| Compound | Space group | Case | Theory | Remark | Result |
|---|---|---|---|---|---|
| cubic boron monoarsenide | - | Ti-for-B substitution, spin magnetic moments of 0 and 1 μB in charge states +1 and 0, respectively, metastable in charge state 0 | HISS | it has rearranged away from the named sites | total mass-weighted distortion ΔQ (+1/0) 2.12 amu^½ Å; ΔR<sub>max</sub> between charge states +1 and 0 0.27 Å |
| diamond cubic Si | Fd-3m | N on Si's site next to interstitial C, net spin 0 μB at charge +1 and 1 μB at charge 0 | DFT (r2SCAN) | - | total mass-weighted distortion ΔQ (+1/0) 1.75 amu^½ Å; ΔR<sub>max</sub> between charge states +1 and 0 0.31 Å |
| monoclinic hafnium(IV) oxide | #14 | C-for-O substitution complexed with a vacancy on the O sublattice, at O sites with 4 Hf neighbors (average 2.20 Å) and 3 Hf neighbors (average 2.08 Å), spin moment 0 μB in the +2 charge state and 1 μB in the +1 charge state, with the +1 charge state in a metastable structure | DFT (r2SCAN) | it has rearranged away from the named sites; one charge is never the lowest (negative U) | total mass-weighted distortion ΔQ (+2/+1) 5.06 amu^½ Å; ΔR<sub>max</sub> between charge states +2 and +1 0.67 Å |
| monoclinic zirconium(IV) oxide | #14 | Au-for-Zr substitution, spin magnetic moments of 1 and 0 μB in charge states -2 and -3, respectively, metastable in charge state -2 | HISS | it has rearranged away from the named sites | total mass-weighted distortion ΔQ (-2/-3) 16.24 amu^½ Å; ΔR<sub>max</sub> between charge states -2 and -3 1.09 Å |